DFT results

cubic boron nitride, +3% strain applied along the [111] axis by DFT-LDA -> lowest zone-center optical phonon frequency (negative if imaginary) 983.0 cm-1
Nb4Ta3C7 in C2/m by DFT (PBE) -> ΔE_f -0.7 eV/atom
GeSiO4 in Cmmm, +3% uniaxial strain along [010], other dimensions held by PET-MAD-S 1.6 (machine-learned potential) (remark: without LO-TO splitting) -> highest Γ-point phonon frequency 861 cm-1
cobalt(II) chloride, nanosheet, biaxial in-plane strain ε = +1.2% by r2SCAN meta-GGA (remark: without LO-TO splitting) -> highest Γ-point phonon frequency 259 cm-1